Calculated properties

An In atom (bonded to 5 O; to 6 O without the defect; 2.62 Å from the defect) at an O vacancy with one H 2.4 Å away (charge -1; as H on metal; the missing O was bonded to 2 In, 1 Ga and 1 Zn; the metals nearest to the vacant site are In at 1.7 Å, Ga at 1.9 Å, Zn at 2.3 Å, In at 2.6 Å and Zn at 3.4 Å) in amorphous multicomponent oxide with In, Ga and Zn cations in a mole ratio of 1:3:6 was studied in LAK on r2SCAN geometries (remark: such values missed their lab check, which had only other elements; a learned potential made the glass; it may ionize in a larger cell; metals trap two of the electrons, and in HSE06 such forms are almost never as stable as charge +1), where its ¹¹⁵In C_Q equals -277 MHz.

Within DFT-r2SCAN, an In atom (bonded to 6 O at 2.09 to 2.28 Å) in amorphous multicomponent oxide with In, Ga and Zn cations in a mole ratio of 3:2:1 (pristine structure from quench run 3) (remark: such values missed their lab check, which had only other elements; a learned potential made the glass; the sign means little, as η is near 1) is found to have a ¹¹⁵In C_Q of 97 MHz and an EFG tensor asymmetry of 0.94.